Simulation summary

Sc2Mn2FeCo3C2 in Fmmm / PBEsol+DMFT / calculated energy gap 0.00 eV
Sc4FeBi in C2/c, (001) surface, 10.3 Å film / HSE06 / calculated energy gap 0.00 eV
TiCu3 in Pm-3m / HSE06 / calculated energy gap 0.00 eV
hexagonal Au₇Cu₂ intermetallic in P6̄2m, (101̄0) facet, film 13.3 angstroms in thickness / HSE06 / calculated energy gap 0.00 eV
Pu2TaRh9 in P-3m1 / HSE06 / calculated energy gap 0.00 eV
V4W5 in I4/mmm, (100) surface, 9.2 Å film / HSE06 / calculated energy gap 0.00 eV
rhombohedral Po₃Bi₂ in R3̄m / PBEsol+D3 / calculated energy gap 0.00 eV
rhombohedral Mg₄Au₃As (magnesium gold arsenide) in R3̄m, (101̄0) facet, film 4.0 angstroms in thickness / HSE06 / calculated energy gap 0.00 eV
Ti4CrAlC2 in P-6m2 / HISS / calculated energy gap 0.00 eV
Ta2NbMo3 in P4/mmm / r2SCAN / calculated energy gap 0.00 eV
tetragonal LiBiF₄ (lithium bismuth fluoride) in I4₁/a, (101) facet, film 4.8 angstroms in thickness / HSE06 / calculated energy gap 6.58 eV
trigonal Au₂Zn₃ intermetallic in P3̄m1, (101̄0) facet, film 11.1 angstroms in thickness / PBEsol / calculated energy gap 0.00 eV